| Crystal | Space group | Method | Result |
|---|---|---|---|
| cubic Ba$_{2}$BiScO$_{6}$ | Fm$\bar{3}$m | r²SCAN | calculated density 7.04 g cm⁻³; energy relative to the most stable decomposition products -98 meV atom⁻¹; E$_{coh}$ per atom 5.42 eV per atom |
| orthorhombic KNiFeF$_{6}$ | Pmmm | r2SCAN+U | calculated density 3.61 g cm⁻³; energy relative to the most stable decomposition products 29 meV atom⁻¹ |